Calculated properties

single interstitial Ta atom in a-TaN, initial guess: largest voids, structure relaxed, mean across sites by PBEsol on r2SCAN geometries (remark: the same calculation in r2SCAN missed its lab check; a learned potential made the glass; other atoms move most in some hops; an estimate, as the glass settled further at some sites; single hops understate the barrier to diffusion) => transition-state solution energy for the easiest hop, relative to bulk tantalum 1.91 eV
single interstitial Li atom in a-Ti₃₇Al₂₇C₃₆, initial guess: largest voids, structure relaxed, mean across sites by r²SCAN (remark: this method missed its lab check; a learned potential made the glass; an estimate, as the glass settled further at some sites; single hops understate the barrier to diffusion) => transition-state solution energy for the easiest hop, relative to bulk lithium 1.19 eV
V atom dissolved interstitially in amorphous Ru₇₀Ta₃₀, initial guess: largest voids, structure relaxed, mean across sites by r²SCAN (remark: not checked against measurements; a learned potential made the glass; some hops end in hardly any well) => transition-state solution energy for the easiest hop, relative to bulk vanadium 1.12 eV